Relaxed structures from a DFT study of an O vacancy near the interface of Si2N2O on Si(001)

They can include metastable forms and reference structures, such as a clean host or a free molecule. Learned potentials proposed many of the starting structures, and made any amorphous part.

A periodic cell (H8N50O24Si161, charge +1, net moment 1 μB), relaxed in HSE06:
243
Lattice="11.5491 0 0 0 11.5491 0 -0.0578 0.2343 28.0609" pbc="T T T"
O 7.346 7.502 0.126
N 11.328 0.205 0.182
N 3.506 3.3 0.388
Si 6.542 11.47 0.686
Si 9.501 3.882 0.75
Si 1.381 0.304 0.914
Si 5.885 7.626 0.896
Si 1.359 7.739 0.934
Si 9.703 0.076 0.995
Si 5.102 3.67 0.955
Si 10.473 7.784 1.025
Si 2.084 3.989 1.171
Si 5.817 1.784 2.134
Si 9.621 5.845 2.106
Si 5.956 9.638 2.123
Si 1.889 9.782 2.063
Si 5.584 5.693 2.205
Si 9.528 2.034 2.271
Si 9.754 9.657 2.273
Si 1.672 2.054 2.435
Si 1.919 5.954 2.386
Si 3.89 9.742 3.397
Si 3.807 1.892 3.504
Si 7.64 5.794 3.465
Si 7.627 1.968 3.613
Si 11.47 5.753 3.618
Si 7.783 9.602 3.589
Si 0.087 9.728 3.638
Si 3.825 5.91 3.708
Si 11.358 2.019 3.764
Si 3.829 3.861 4.881
Si 7.667 3.919 4.913
Si 7.677 7.685 4.927
Si 11.526 7.744 4.932
Si 3.86 7.88 4.929
Si 3.821 11.575 4.906
Si 7.695 11.562 4.93
Si 11.507 0.055 5.032
Si 11.471 3.926 5.067
Si 1.919 0.055 6.313
Si 1.924 3.877 6.283
Si 5.737 3.919 6.261
Si 9.597 7.73 6.311
Si 1.917 7.768 6.284
Si 5.762 7.785 6.311
Si 5.752 11.591 6.27
Si 9.535 3.918 6.353
Si 9.573 11.577 6.352
Si 5.753 1.992 7.618
Si 1.931 5.81 7.623
Si 5.727 5.824 7.647
Si 1.915 1.981 7.665
Si 9.572 1.978 7.68
Si 9.577 5.823 7.704
Si 1.889 9.68 7.667
Si 5.755 9.706 7.674
Si 9.568 9.656 7.697
Si 3.841 2.009 9.002
Si 7.646 1.99 9.024
Si 11.521 1.986 9.007
Si 0.002 5.784 8.993
Si 3.815 5.802 9.022
Si 7.639 5.818 9.039
Si 3.82 9.698 9.026
Si 11.521 9.674 9.03
Si 7.648 9.704 9.064
Si -0.007 7.706 10.331
Si 3.815 7.74 10.337
Si 3.828 0.111 10.367
Si 7.647 0.102 10.414
Si -0.017 3.884 10.408
Si 3.808 3.89 10.424
Si 7.647 3.886 10.421
Si 7.632 7.75 10.369
Si 11.521 11.627 10.37
Si 9.601 7.715 11.644
Si 1.906 0.151 11.721
Si 1.908 7.744 11.698
Si 5.707 7.714 11.716
Si 9.601 11.641 11.73
Si 5.713 0.113 11.776
Si 1.886 3.884 11.819
Si 5.721 3.869 11.802
Si 9.596 3.877 11.768
Si 9.61 9.645 12.954
Si 1.902 9.731 12.95
Si 5.684 9.666 12.994
Si 5.733 5.808 13.122
Si 9.553 5.843 13.06
Si 1.913 5.858 13.118
Si 9.637 1.965 13.18
Si 1.88 1.98 13.259
Si 5.703 1.992 13.257
Si 7.653 9.536 14.214
Si 3.76 9.684 14.345
Si -0.004 9.824 14.27
Si 11.476 5.968 14.378
Si 7.711 1.921 14.528
Si 3.838 5.787 14.516
Si 7.659 5.771 14.477
Si 3.773 1.969 14.712
Si 11.506 2.028 14.679
Si 11.492 7.985 15.635
Si 7.635 11.357 15.609
Si 7.584 7.748 15.741
Si 3.772 7.794 15.728
Si -0.018 4.168 15.841
Si 7.781 3.871 15.893
Si 3.783 11.423 15.919
Si 11.409 11.491 15.933
Si 3.795 3.984 16.086
Si 9.547 8.244 16.902
Si 5.827 10.677 16.921
Si 1.81 7.806 17.03
Si 5.644 8.166 17.081
Si 5.875 3.654 17.244
Si 9.35 11.124 17.174
Si 9.696 4.393 17.279
Si 1.786 4.614 17.312
Si 1.795 11.145 17.253
O 9.279 1.003 18.019
N 1.686 6.285 18.021
N 1.829 9.418 17.975
N 9.144 9.597 18.072
N 6.064 2.182 18.287
H 10.021 3.364 18.286
Si 9.755 6.55 18.382
O 1.479 3.507 18.503
O 5.317 7.26 18.456
N 1.933 0.672 18.614
N 6.289 4.679 18.64
Si 6.138 0.486 18.751
N 8.297 7.157 19.097
Si 1.715 2.22 19.44
Si 5.497 5.967 19.445
Si 8.838 1.46 19.498
Si 6.631 3.252 19.524
Si 8.37 8.848 19.506
N 11.018 6.966 19.582
Si 2.051 9.334 19.61
N 4.832 11.182 19.647
Si 3.311 0.367 19.721
Si 1.11 6.515 19.664
N 7.483 0.483 19.89
H 7.889 6.652 19.876
N 3.361 2.059 19.982
N 8.233 3.014 19.984
N 4.103 5.136 20.032
O 6.87 9.392 19.961
O 10.122 1.168 20.446
N 2.146 7.867 20.366
N 2.435 10.619 20.593
Si 4.115 3.415 20.688
N 1.335 5.325 20.821
O 6.281 6.468 20.84
Si 5.564 9.998 20.786
N 0.799 2.491 20.95
O 5.701 3.115 20.863
N 9.299 8.75 20.965
Si 10.364 7.412 21.131
Si 2.995 5.464 21.279
N 4.748 8.58 21.462
Si 7.507 0.334 21.606
Si 10.835 2.063 21.603
Si 8.427 3.257 21.701
O 10.038 3.488 21.796
Si 1.331 3.891 21.82
N 3.046 3.87 21.897
Si 3.118 8.104 21.884
N 6.05 11.127 22.014
Si 5.944 7.43 22.135
H 7.683 4.423 22.154
O -0.036 8.005 22.181
Si 2.404 10.756 22.3
N 8.739 10.973 22.323
N 8.047 1.757 22.502
Si 8.726 9.296 22.486
N 3.072 6.562 22.558
O 3.624 11.705 22.634
N 7.203 8.465 22.759
O 1.076 11.425 22.848
N 2.584 9.247 23.009
Si 5.121 0.316 23.222
N 10.756 1.413 23.219
Si 9.148 0.7 23.419
N 5.147 2.023 23.393
H 6.031 2.51 23.449
N 0.796 4.249 23.461
N 5.4 6.372 23.491
H 6.843 8.768 23.664
Si 11.123 8.041 23.779
Si 0.809 1.084 23.906
O 7.96 6.043 23.916
N 9.785 9.132 23.907
N 2.193 2.12 23.974
Si 3.796 5.953 24.034
N 10.53 6.49 24.05
Si 3.863 2.591 24.332
N 3.492 4.3 24.465
Si 11.313 5.074 24.47
Si 1.883 3.677 24.709
Si 6.537 5.954 24.654
Si 2.196 9.342 24.682
N 5.362 11.344 24.817
Si 9.203 5.909 24.9
N 0.902 8.188 24.867
N 8.53 11.543 24.907
H 1.772 10.684 24.95
N 9.876 4.324 25.059
H 5.197 10.395 25.122
O 6.552 4.458 25.27
Si 9.228 10.017 25.284
N 3.228 6.777 25.437
O 0.56 0.686 25.456
O 6.432 7.108 25.802
O 3.451 9.286 25.766
N 0.72 5.478 25.888
Si 1.532 6.95 25.901
N 4.125 2.057 25.99
Si 5.415 0.955 26.082
N 6.865 1.927 26.144
O 8.106 9.15 26.089
N 9.795 1.708 26.334
O 8.889 6.635 26.315
O 10.421 10.469 26.294
Si 8.259 0.953 26.382
N 1.633 3.198 26.364
Si 9.765 3.397 26.483
Si 10.98 0.454 26.561
Si 6.881 3.589 26.629
Si 7.697 7.693 26.637
Si 3.55 7.935 26.686
Si 2.943 2.402 27.178
Si 0.806 4.377 27.292
N 8.375 3.838 27.398
N 1.988 7.648 27.414
O 5.459 11.635 27.464
O 5.791 4.186 27.615
N 10.791 3.957 27.723
H 10.014 8.161 27.674
O 2.41 0.982 27.815
O 4.709 8.017 27.764
N 8.142 0.266 28.015

A periodic cell (H8N50O24Si161), relaxed in HSE06:
243
Lattice="11.5491 0 0 0 11.5491 0 -0.0578 0.2343 28.0609" pbc="T T T"
O 7.365 7.504 0.096
N 11.326 0.231 0.166
N 3.509 3.332 0.368
Si 9.508 3.914 0.719
Si 6.546 11.497 0.67
Si 1.38 0.336 0.892
Si 5.105 3.696 0.938
Si 5.904 7.633 0.865
Si 1.37 7.762 0.907
Si 9.705 0.104 0.981
Si 10.482 7.809 1.011
Si 2.082 4.022 1.14
Si 1.893 9.808 2.039
Si 5.818 1.809 2.119
Si 9.628 5.868 2.09
Si 5.965 9.652 2.094
Si 5.594 5.713 2.192
Si 9.532 2.065 2.25
Si 9.76 9.683 2.258
Si 1.672 2.087 2.412
Si 1.924 5.98 2.368
Si 3.897 9.761 3.374
Si 3.806 1.917 3.487
Si 7.648 5.814 3.454
Si 7.631 1.992 3.596
Si 11.477 5.776 3.603
Si 7.785 9.622 3.571
Si 0.094 9.751 3.621
Si 11.361 2.046 3.746
Si 3.83 5.933 3.692
Si 3.824 0.046 4.886
Si 3.831 3.883 4.867
Si 7.671 3.939 4.903
Si 7.68 7.707 4.915
Si 11.529 7.767 4.92
Si 3.862 7.902 4.914
Si 7.697 11.583 4.913
Si 11.51 0.079 5.016
Si 11.475 3.949 5.055
Si 1.923 0.074 6.299
Si 5.753 0.063 6.255
Si 1.927 3.897 6.273
Si 5.739 3.938 6.251
Si 9.539 3.937 6.343
Si 1.92 7.788 6.273
Si 5.764 7.805 6.299
Si 9.599 7.751 6.301
Si 9.575 11.597 6.338
Si 5.753 2.01 7.609
Si 1.932 5.83 7.613
Si 5.727 5.844 7.637
Si 1.917 1.999 7.654
Si 9.573 1.996 7.672
Si 9.578 5.842 7.695
Si 1.892 9.7 7.658
Si 5.755 9.726 7.664
Si 9.569 9.677 7.687
Si 3.841 2.024 8.996
Si 7.645 2.007 9.018
Si 11.523 2.002 8.999
Si 0.003 5.802 8.985
Si 3.815 5.82 9.015
Si 7.638 5.834 9.031
Si 3.822 9.717 9.021
Si 11.522 9.691 9.022
Si 7.649 9.722 9.056
Si -0.007 7.723 10.324
Si 3.815 7.757 10.333
Si 3.827 0.128 10.368
Si 7.647 0.118 10.411
Si 11.522 0.094 10.365
Si -0.016 3.9 10.401
Si 3.807 3.906 10.417
Si 7.642 3.903 10.418
Si 7.63 7.766 10.362
Si 9.6 7.729 11.638
Si 9.602 0.105 11.727
Si 1.902 0.163 11.723
Si 5.706 7.729 11.713
Si 1.907 7.758 11.694
Si 5.715 0.129 11.778
Si 1.886 3.898 11.815
Si 5.714 3.884 11.804
Si 9.595 3.892 11.761
Si 1.895 9.741 12.953
Si 5.679 9.678 12.994
Si 9.61 9.656 12.95
Si 5.724 5.824 13.126
Si 1.912 5.87 13.114
Si 9.554 5.857 13.055
Si 9.638 1.981 13.175
Si 1.876 1.995 13.261
Si 5.698 2.007 13.265
Si 7.652 9.551 14.211
Si 3.756 9.692 14.347
Si -0.011 9.822 14.276
Si 11.477 5.981 14.376
Si 7.716 1.947 14.528
Si 3.828 5.81 14.527
Si 7.659 5.784 14.471
Si 3.764 1.966 14.722
Si 11.499 2.046 14.682
Si 11.508 7.981 15.648
Si 7.624 11.377 15.6
Si 7.581 7.758 15.736
Si -0.018 4.19 15.848
Si 3.743 7.816 15.75
Si 7.806 3.898 15.905
Si 3.753 11.414 15.937
Si 11.42 11.503 15.923
Si 3.791 3.991 16.08
Si 9.548 8.223 16.898
Si 5.818 10.686 16.913
Si 1.798 7.859 17.103
Si 5.637 8.174 17.069
Si 9.356 11.143 17.139
Si 5.88 3.656 17.224
Si 9.721 4.446 17.323
Si 1.789 4.627 17.32
Si 1.763 11.076 17.291
O 9.279 1.008 18.008
N 1.685 6.279 18.02
N 1.743 9.426 18.031
N 9.148 9.614 18.025
N 6.064 2.185 18.262
H 10.043 3.368 18.279
O 5.33 7.25 18.429
O 1.486 3.487 18.48
Si 9.791 6.615 18.482
N 1.893 0.645 18.615
N 6.3 4.678 18.615
Si 6.116 0.492 18.747
N 8.306 7.208 19.139
Si 1.716 2.196 19.419
Si 5.492 5.956 19.416
Si 8.831 1.461 19.486
Si 6.63 3.252 19.501
Si 8.373 8.907 19.471
N 11.074 7.096 19.614
N 4.822 11.183 19.633
Si 3.262 0.297 19.729
Si 1.142 6.533 19.678
Si 1.485 9.384 19.758
N 7.471 0.495 19.883
H 7.91 6.731 19.942
N 3.353 2.018 19.964
N 8.234 3.02 19.96
N 4.099 5.109 19.985
O 6.878 9.412 19.954
N 2.16 7.863 20.334
O 10.109 1.17 20.444
N 2.398 10.604 20.61
Si 4.104 3.387 20.65
Si 11.033 8.519 20.652
O 5.697 3.102 20.836
N 1.338 5.295 20.787
O 6.268 6.444 20.815
Si 5.548 10.007 20.759
N 0.799 2.481 20.936
N 9.403 8.97 20.862
Si 3.001 5.461 21.239
N 4.771 8.585 21.433
Si 7.489 0.353 21.601
Si 10.835 2.072 21.588
Si 8.427 3.273 21.673
O 10.037 3.499 21.775
Si 1.344 3.886 21.788
Si 3.117 8.12 21.796
N 3.058 3.863 21.871
N 6.037 11.133 22.002
H 7.688 4.45 22.11
Si 5.952 7.441 22.086
O 0.018 8.245 22.184
Si 2.404 10.758 22.288
N 8.713 11.007 22.344
Si 8.769 9.324 22.423
N 8.034 1.788 22.492
N 3.093 6.57 22.508
N 7.275 8.432 22.662
O 3.609 11.725 22.656
O 1.071 11.403 22.881
N 2.633 9.245 22.99
Si 5.113 0.32 23.211
N 10.756 1.43 23.21
Si 9.137 0.739 23.41
N 5.159 2.029 23.384
H 6.042 2.516 23.409
N 0.808 4.257 23.433
N 5.413 6.405 23.469
H 6.989 8.664 23.613
Si 11.127 8.095 23.735
Si 0.813 1.091 23.895
O 7.964 6.056 23.879
N 10.552 6.519 23.94
N 9.766 9.156 23.891
N 2.199 2.131 23.962
Si 3.8 5.978 23.986
Si 3.872 2.61 24.302
N 3.501 4.32 24.433
Si 11.331 5.113 24.416
Si 6.545 5.972 24.623
Si 2.228 9.352 24.646
Si 1.894 3.691 24.672
Si 9.231 5.962 24.831
N 0.9 8.224 24.846
N 5.373 11.363 24.811
H 1.823 10.696 24.94
N 8.527 11.587 24.905
N 9.891 4.374 25.021
H 5.214 10.415 25.121
O 6.55 4.481 25.248
Si 9.216 10.053 25.259
N 3.225 6.793 25.401
O 0.567 0.714 25.454
O 6.457 7.123 25.777
O 3.473 9.294 25.755
N 0.702 5.527 25.858
Si 1.529 6.986 25.866
N 4.13 2.087 25.972
Si 5.418 0.982 26.064
N 6.866 1.96 26.144
O 8.093 9.196 26.078
O 8.936 6.704 26.245
N 9.798 1.752 26.324
N 1.643 3.244 26.337
O 10.409 10.503 26.277
Si 8.263 0.992 26.372
Si 9.772 3.448 26.445
Si 10.976 0.485 26.542
Si 6.884 3.624 26.609
Si 7.718 7.721 26.602
Si 3.561 7.938 26.657
Si 2.946 2.438 27.15
Si 0.809 4.424 27.253
N 8.382 3.889 27.366
N 1.997 7.661 27.392
O 5.459 11.669 27.454
O 5.801 4.221 27.606
N 10.797 3.998 27.694
O 4.719 8.002 27.742
H 10.016 8.189 27.663
O 2.406 1.022 27.796
N 8.147 0.299 28.006

A periodic cell (H16N100O49Si322, charge +2), relaxed in HSE06:
487
Lattice="11.5491 11.5491 0 -11.5491 11.5491 0 -0.0578 0.2343 28.0609" pbc="T T T"
O -4.201 7.497 0.093
O 7.351 7.486 0.105
N -0.223 0.225 0.169
N -0.216 11.785 0.17
N -8.043 14.874 0.373
N 3.507 14.875 0.373
Si -2.047 3.905 0.736
Si -5.001 11.496 0.682
Si 6.541 11.494 0.678
Si -2.042 15.461 0.733
Si -5.663 7.636 0.864
Si 5.895 7.634 0.878
Si 1.362 7.763 0.933
Si -10.169 11.875 0.899
Si 1.388 11.88 0.9
Si -6.445 15.24 0.943
Si 5.103 15.243 0.943
Si 1.36 19.308 0.911
Si -1.073 7.804 1.02
Si 9.703 11.647 0.987
Si -1.841 11.652 0.986
Si -1.075 19.354 1.014
Si 2.083 15.567 1.149
Si 2.084 4.012 1.156
Si -9.654 9.801 2.042
Si -1.926 5.864 2.098
Si -5.586 9.649 2.1
Si 5.964 9.651 2.104
Si 1.897 9.807 2.052
Si -5.729 13.357 2.125
Si 5.816 13.356 2.123
Si -1.925 17.416 2.098
Si 5.588 5.709 2.198
Si 5.588 17.263 2.192
Si -2.019 2.056 2.26
Si -1.789 9.681 2.261
Si -2.016 13.611 2.258
Si -1.791 21.227 2.262
Si 1.674 2.076 2.42
Si 1.922 5.973 2.379
Si 1.677 13.632 2.419
Si 1.921 17.528 2.37
Si -7.651 9.759 3.378
Si 3.9 9.759 3.383
Si -3.907 5.814 3.455
Si -7.741 13.461 3.492
Si 3.808 13.464 3.492
Si -3.905 17.362 3.457
Si -0.075 5.771 3.609
Si -3.763 9.62 3.573
Si 7.786 9.62 3.576
Si 0.093 9.748 3.626
Si -3.917 13.541 3.6
Si 7.628 13.538 3.6
Si -0.073 17.323 3.606
Si 0.094 21.295 3.621
Si 3.828 5.929 3.698
Si -0.185 13.59 3.749
Si 3.827 17.481 3.692
Si -0.187 2.04 3.75
Si -3.878 3.938 4.903
Si -3.867 7.705 4.916
Si -0.017 7.764 4.921
Si -7.684 7.899 4.916
Si 3.865 7.899 4.918
Si -7.721 11.591 4.889
Si -3.849 11.582 4.914
Si 3.828 11.594 4.891
Si 7.699 11.581 4.916
Si -7.715 15.427 4.871
Si 3.834 15.431 4.869
Si -3.875 15.487 4.905
Si -3.868 19.254 4.917
Si -0.016 19.314 4.92
Si -0.036 0.073 5.017
Si -0.035 11.625 5.019
Si -0.071 3.944 5.057
Si -0.07 15.495 5.054
Si 5.742 15.487 6.25
Si -2.008 3.935 6.34
Si 1.931 3.892 6.273
Si -1.946 7.75 6.298
Si -5.782 7.804 6.298
Si 1.922 7.785 6.273
Si 5.767 7.803 6.3
Si -9.623 11.619 6.298
Si -5.791 11.61 6.255
Si -1.97 11.596 6.336
Si 1.926 11.621 6.299
Si 5.757 11.611 6.257
Si 9.579 11.595 6.337
Si 1.931 15.444 6.272
Si -5.806 15.485 6.251
Si -2.005 15.487 6.341
Si -1.946 19.299 6.298
Si 1.923 19.335 6.272
Si 1.938 5.825 7.611
Si 5.734 5.842 7.636
Si -5.789 13.558 7.608
Si 5.759 13.559 7.608
Si 1.938 17.377 7.612
Si 5.733 17.392 7.635
Si -1.965 5.841 7.69
Si -5.788 9.724 7.662
Si -1.974 9.676 7.684
Si 1.896 9.698 7.655
Si 5.76 9.724 7.663
Si 9.575 9.675 7.685
Si -9.627 13.544 7.652
Si -1.968 13.545 7.667
Si 1.923 13.548 7.652
Si 9.58 13.543 7.667
Si -1.964 17.392 7.691
Si 1.897 21.247 7.656
Si -0.02 1.999 8.994
Si -3.902 5.834 9.025
Si 0.008 5.798 8.978
Si 3.822 5.817 9.011
Si -7.721 9.716 9.016
Si -0.022 9.691 9.017
Si 3.827 9.716 9.015
Si -7.702 13.571 8.991
Si -3.893 13.556 9.01
Si -0.019 13.553 8.993
Si 3.847 13.575 8.992
Si 7.654 13.554 9.01
Si -3.902 17.384 9.025
Si 0.009 17.351 8.981
Si 3.822 17.37 9.011
Si -0.022 21.239 9.018
Si -3.892 9.721 9.05
Si 7.655 9.721 9.051
Si 0.002 7.721 10.315
Si 3.825 7.756 10.325
Si 0.002 19.272 10.32
Si 3.823 19.307 10.328
Si -0.02 0.091 10.359
Si -0.009 3.897 10.393
Si -3.907 7.766 10.354
Si 7.641 7.766 10.356
Si -0.019 11.644 10.357
Si -7.713 11.674 10.362
Si -3.891 11.668 10.402
Si 3.835 11.676 10.358
Si 7.656 11.667 10.403
Si -7.733 15.453 10.411
Si -3.89 15.453 10.408
Si -0.008 15.45 10.395
Si 3.815 15.457 10.413
Si 7.656 15.45 10.407
Si -1.937 7.727 11.628
Si -1.94 19.28 11.632
Si -5.831 7.73 11.702
Si 5.716 7.728 11.703
Si 1.915 7.758 11.682
Si -9.638 11.709 11.714
Si -1.937 11.66 11.717
Si 1.912 11.719 11.712
Si 9.61 11.65 11.72
Si 1.916 19.31 11.689
Si -1.943 3.886 11.753
Si 1.892 3.893 11.805
Si -5.822 11.677 11.767
Si 5.723 11.677 11.765
Si -5.817 15.43 11.785
Si -1.941 15.446 11.757
Si 5.731 15.434 11.787
Si 1.892 15.453 11.809
Si -9.645 9.742 12.949
Si -1.927 9.659 12.933
Si 1.909 9.745 12.936
Si -1.928 21.205 12.946
Si -1.984 5.854 13.044
Si -5.856 9.678 12.982
Si 5.695 9.678 12.983
Si 1.922 5.869 13.1
Si -5.803 17.367 13.104
Si -1.978 17.413 13.052
Si 1.918 17.425 13.11
Si 5.741 17.372 13.107
Si -1.9 13.534 13.169
Si 9.649 13.525 13.168
Si -5.828 13.559 13.246
Si 5.711 13.558 13.244
Si -9.662 13.54 13.25
Si 1.887 13.548 13.252
Si 7.663 9.543 14.205
Si -3.879 9.55 14.194
Si -7.778 9.697 14.333
Si 3.767 9.7 14.329
Si 0.003 9.838 14.255
Si -0.003 21.377 14.273
Si -0.062 5.974 14.364
Si -0.061 17.55 14.38
Si -3.878 5.782 14.46
Si 3.848 5.794 14.494
Si -3.819 13.495 14.522
Si 7.721 13.477 14.51
Si -3.878 17.33 14.459
Si 3.848 17.355 14.501
Si -0.037 2.022 14.673
Si -7.761 13.524 14.692
Si 3.783 13.542 14.7
Si -0.036 13.609 14.673
Si -0.04 7.995 15.617
Si -3.898 11.37 15.587
Si 7.649 11.365 15.595
Si -3.954 7.761 15.722
Si 3.79 7.801 15.701
Si -3.949 19.299 15.728
Si 3.771 19.355 15.716
Si -0.025 19.553 15.663
Si -0.001 4.172 15.825
Si -0.007 15.752 15.841
Si -3.766 3.879 15.876
Si -7.758 11.439 15.903
Si 3.799 11.442 15.9
Si -0.125 11.508 15.915
Si -3.736 15.447 15.895
Si -0.114 23.038 15.941
Si 3.814 3.99 16.064
Si 3.798 15.558 16.077
Si -1.986 8.249 16.885
Si -5.709 10.694 16.891
Si 5.837 10.684 16.903
Si -1.997 19.78 16.907
Si 1.831 7.812 17.001
Si -5.901 8.182 17.051
Si 5.655 8.171 17.061
Si -2.182 11.146 17.15
Si 1.849 19.422 17.079
Si 9.361 11.122 17.162
Si 1.814 11.17 17.23
Si -5.654 15.219 17.222
Si 5.878 15.212 17.227
Si -1.839 4.382 17.265
Si 1.805 4.595 17.294
Si -9.721 11.102 17.258
Si -1.823 15.985 17.308
Si 1.792 16.209 17.311
N 1.685 6.286 18.001
N 1.858 9.427 17.951
N 9.092 9.596 18.047
O -2.249 12.566 18.003
O 9.275 12.554 18.005
N 1.686 17.86 18.024
N 1.908 20.997 17.981
N -2.387 9.606 18.066
H -1.511 3.377 18.294
N -5.46 13.747 18.26
N 6.067 13.738 18.269
H -1.498 14.916 18.274
Si -1.822 6.547 18.361
O -6.198 7.266 18.425
O 5.298 7.268 18.435
O 1.497 3.498 18.491
O 1.483 15.069 18.475
Si -1.78 18.143 18.46
N -9.601 12.204 18.607
N 1.934 12.234 18.602
N -5.256 16.242 18.624
N 6.306 16.237 18.621
Si 6.14 12.041 18.735
Si -5.386 12.051 18.72
N -3.246 7.171 19.102
N -3.291 18.712 19.093
Si 1.736 2.196 19.422
Si 5.5 5.978 19.425
Si -3.221 8.868 19.45
Si 1.718 13.793 19.419
Si 5.5 17.524 19.416
Si 8.305 8.857 19.474
Si -2.695 13.025 19.481
Si 8.84 13.002 19.486
Si -4.908 14.815 19.502
Si 6.637 14.807 19.505
Si 1.164 6.496 19.644
N -0.511 6.976 19.61
Si 2.113 9.352 19.578
N -6.671 11.213 19.609
N 4.822 11.198 19.63
N -0.527 18.599 19.639
Si -8.22 11.884 19.711
Si 3.31 11.944 19.706
Si 1.117 18.11 19.678
Si 1.665 21.002 19.685
H -3.686 6.674 19.87
O 6.813 9.392 19.936
N -4.041 12.037 19.868
N 7.48 12.03 19.882
H -3.631 18.234 19.921
N 4.105 5.141 20.014
O -4.673 9.403 19.963
N -8.172 13.595 19.969
N 3.364 13.63 19.963
N -3.307 14.576 19.965
N 8.239 14.562 19.963
N 4.111 16.693 20
O 0.092 21.203 20.035
N 2.12 19.458 20.337
N 2.122 7.888 20.358
O -1.416 12.73 20.435
O 10.115 12.719 20.442
N -9.008 10.619 20.607
N 2.443 10.633 20.583
Si -7.427 14.953 20.664
Si 4.122 14.987 20.67
Si -0.698 19.952 20.718
N 1.346 5.323 20.809
O -5.262 6.478 20.816
O 6.26 6.482 20.831
Si -6.014 10.024 20.757
Si 5.538 10.019 20.777
O -5.836 14.673 20.842
O 5.708 14.674 20.844
N 1.343 16.869 20.782
N 0.806 2.49 20.933
Si -0.918 7.874 20.935
N 0.809 14.053 20.934
N -2.317 20.351 20.936
N -2.272 8.779 20.962
Si 2.996 17.038 21.242
Si 3.013 5.455 21.274
N -6.795 8.597 21.428
N 4.723 8.597 21.453
Si -0.707 2.061 21.589
Si -4.046 11.899 21.584
Si 7.502 11.892 21.599
Si -0.705 13.638 21.585
Si -3.115 3.258 21.678
Si -3.118 14.821 21.679
O -1.504 3.494 21.776
Si 1.347 3.877 21.806
O -1.509 15.057 21.776
Si 1.345 15.462 21.794
Si 3.092 19.692 21.8
N 3.061 3.865 21.883
Si 3.108 8.112 21.885
N 3.06 15.444 21.879
N -5.5 11.14 21.998
N 6.036 11.144 22.002
H -3.85 4.436 22.118
Si -5.63 7.446 22.102
Si 5.922 7.442 22.121
H -3.864 15.987 22.13
O 0.005 8.089 22.201
O -0.032 19.734 22.185
Si -9.116 10.78 22.283
Si 2.401 10.77 22.291
N -2.809 10.988 22.313
N 8.718 10.982 22.341
N 3.058 6.567 22.547
Si -2.861 9.324 22.513
Si 8.694 9.299 22.48
N -3.497 13.321 22.48
N 8.043 13.321 22.491
N 3.079 18.144 22.509
O 3.62 11.708 22.645
N -4.345 8.457 22.747
N 7.169 8.483 22.738
O -7.919 11.727 22.718
O -10.459 11.44 22.83
O 1.071 11.441 22.835
N -8.947 9.26 22.986
N 2.556 9.254 23
N -0.794 1.42 23.209
Si -6.406 11.875 23.23
Si 5.12 11.885 23.217
N -0.79 12.984 23.201
N 0.809 4.267 23.444
Si -2.398 12.278 23.403
Si 9.141 12.266 23.416
N -6.378 13.587 23.392
N 5.145 13.591 23.378
H 6.03 14.078 23.417
N 0.798 15.805 23.433
N -6.154 6.391 23.463
N 5.385 6.39 23.48
H -5.502 14.084 23.454
H 6.804 8.801 23.635
H -4.694 8.718 23.669
Si -0.452 19.621 23.747
Si -0.449 8.063 23.821
Si 0.814 1.084 23.891
O -3.596 6.04 23.871
N -1.78 9.149 23.91
Si 0.813 12.66 23.89
O -3.602 17.61 23.87
N -1.816 20.677 23.912
Si 3.789 5.961 24.027
N -1.028 6.493 23.952
N -9.353 13.682 23.96
N 2.198 13.69 23.96
Si 3.782 17.536 23.99
N -1.02 18.049 23.953
Si -7.678 14.145 24.314
Si 3.865 14.172 24.314
N 3.496 4.309 24.449
Si -0.229 5.093 24.444
N 3.489 15.88 24.443
Si -0.237 16.648 24.422
Si -5.019 5.969 24.621
Si -5.013 17.526 24.631
Si 2.19 20.9 24.642
Si 1.891 3.678 24.686
Si 2.187 9.364 24.678
Si 1.883 15.253 24.689
Si -2.35 5.919 24.849
N -6.136 11.358 24.825
N 5.368 11.369 24.812
Si -2.342 17.493 24.835
N 0.88 19.755 24.839
N 0.885 8.21 24.875
H -9.795 10.686 24.928
H 1.759 10.704 24.943
N -3.012 11.579 24.895
N 8.52 11.571 24.907
N -1.668 4.347 25.033
N -1.676 15.907 25.025
H -6.354 10.42 25.133
H 5.223 10.419 25.121
Si 9.208 10.04 25.28
Si -2.327 10.058 25.291
O -4.996 16.035 25.255
O 6.55 16.031 25.255
N 3.215 6.792 25.425
O -10.987 12.261 25.448
O 0.56 12.26 25.439
N 3.216 18.357 25.398
O -8.111 9.312 25.749
O -5.1 7.135 25.758
O 6.438 7.134 25.774
O 3.444 9.3 25.754
N 0.714 17.049 25.847
N 0.682 5.522 25.879
Si 1.527 6.968 25.905
Si 1.52 18.525 25.867
N -7.425 13.621 25.976
N 4.127 13.637 25.974
O -3.446 9.186 26.086
O 8.085 9.194 26.107
Si -6.126 12.528 26.078
Si 5.416 12.534 26.073
N -4.681 13.509 26.139
N 6.865 13.506 26.14
O -2.635 6.682 26.25
O -2.642 18.234 26.248
N 1.638 3.238 26.346
O -1.124 10.502 26.285
N -1.75 13.296 26.32
N 9.795 13.284 26.323
N 1.636 14.775 26.345
O -1.135 22.041 26.276
Si -3.286 12.541 26.375
Si 8.258 12.53 26.378
Si -1.784 3.423 26.465
Si -0.566 12.042 26.55
Si 10.978 12.023 26.547
Si -1.784 14.991 26.457
Si -3.844 7.714 26.606
Si -4.666 15.172 26.617
Si 6.88 15.168 26.617
Si -3.847 19.264 26.613
Si 3.55 7.95 26.676
Si 3.541 19.505 26.656
Si -8.605 13.978 27.162
Si 2.945 13.98 27.16
Si 0.801 4.408 27.276
Si 0.808 15.96 27.263
N -3.172 3.876 27.377
N 1.99 7.668 27.41
N -3.172 15.428 27.38
N 1.982 19.209 27.389
O -6.092 11.67 27.467
O 5.456 11.665 27.456
O -5.76 15.765 27.603
O 5.793 15.768 27.605
N -0.758 3.979 27.706
O -6.84 8.023 27.731
O 4.716 8.029 27.745
H -1.53 8.172 27.666
N -0.757 15.547 27.697
H -1.54 19.722 27.664
O -9.147 12.561 27.796
O 2.412 12.558 27.796
N -3.4 11.844 28.003
N 8.141 11.843 28.009
